[WC] CrAu3 in P63/mmc, spins up-down-up-down: net magnetization = 0.0 μ_B/atom
[r2SCAN+rVV10] V2FeIr3 in Cmmm, No. 65 (remark: doubtful): net magnetization = 0.1 μ_B/atom
[HSE06] CuGa4MnSe8 in R3m, No. 160, biaxially strained by +4.5% in the (0001) plane, cell otherwise fixed: net magnetization = 0.3 μ_B/atom
[PBEsol+SOC] Na2OsCl6 in R-3, No. 148, biaxially strained by -1.5% in the (0001) plane, cell otherwise fixed: net magnetization = 0.2 μ_B/atom
[PBEsol] Mn3WO6 in R-3, No. 148, -1% axial strain in the [11-20] direction (remark: not the ground state): net magnetization = 1.5 μ_B/atom
[HSE06] MnZn13 in C2/m, No. 12: net magnetization = 0.2 μ_B/atom
[N12] Eu2BiSb2 in Immm, No. 71: net magnetization = 2.7 μ_B/atom
[mBEEF] ScInGaTiO6 in R3, No. 146: net magnetization = 0.1 μ_B/atom
[PBEsol+SOC] Ag2FeCuAs2O8 in P-4, No. 81: net magnetization = 0.3 μ_B/atom
[HSE06] RaMnTeO6 in P312, No. 149, under an applied pressure of 2 GPa: net magnetization = 0.3 μ_B/atom
[HSE06] Mn4Pt2CuAg in C222, No. 21, +1% (001) biaxial strain (remark: doubtful: the result may have an error that comes from the set-up or the analysis): net magnetization = 0.0 μ_B/atom
[LDA] cubic CsFeO2 (remark: not the ground state): net magnetization = 0.7 μ_B/atom
[WC] MnAg3 in Pm-3m, on the lattice of MnPt3: net magnetization = 1.0 μ_B/atom
[LDA] Fe6CoPt2Rh in P4mm, No. 99: net magnetization = 1.8 μ_B/atom
[PBEsol] Mn2C in I4/mcm, No. 140: net magnetization = 0.2 μ_B/atom
[PBEsol+SOC] ScCu2O4 in I41/a, No. 88: net magnetization = 0.1 μ_B/atom
[LDA] LuV4Cu3O12 in Im-3, No. 204: net magnetization = 0.0 μ_B/atom
[PBEsol] InFeGaF6 in C2, No. 5: net magnetization = 0.4 μ_B/atom
[LDA] PdF2-type cobalt(II) fluoride, ↑↑↓↓: net magnetization = 0.0 μ_B/atom
[PBEsol] Sr2NiF6 in Cmce, No. 64: net magnetization = 0.2 μ_B/atom
[WC] KCo2S2 in I4/mmm, No. 139 (remark: doubtful: the result may owe much to the strain of another method's geometry): net magnetization = 0.9 μ_B/atom
[r²SCAN] Mn5ZnGa4 in P4/mmm, No. 123: net magnetization = 1.4 μ_B/atom
[vdW-DF2] YFeI in P-3m1, No. 164: net magnetization = 0.4 μ_B/atom
[PBEsol+SOC] LaOsSbO6 in P312, No. 149: net magnetization = 0.2 μ_B/atom
[HSE06] CoCuAuAgSn4 in Cm: net magnetization = 0.2 μ_B/atom
[WC] CoNi2Zn in P4/mmm, No. 123: net magnetization = 0.6 μ_B/atom
[HSE06] MnIn2SnO6 in R3, No. 146, +1.5% (10-10) biaxial strain: net magnetization = 0.5 μ_B/atom
[PBE0] CdFeC2O6 in R-3, No. 148, (10-11)-layered antiferromagnetic order: net magnetization = 0.0 μ_B/atom
[PBEsol] U3ReO12 in Im-3m, +2.25% biaxial strain in the (110) plane, other dimensions held: net magnetization = 0.1 μ_B/atom
[PBEsol] Cr3Zn3O8 in R-3m, No. 166, spin-parallel state: net magnetization = 0.6 μ_B/atom
[AM05] VIrCoGa in F-43m, No. 216: net magnetization = 0.5 μ_B/atom
[r²SCAN] CrSn2 in P6222, No. 180, -1.5% (0001) biaxial strain: net magnetization = 1.3 μ_B/atom